formula & symmetry & method & computed band gap [eV] \\
\hline
TiAuB & Cmcm, #63 & HSE & 0.00 \\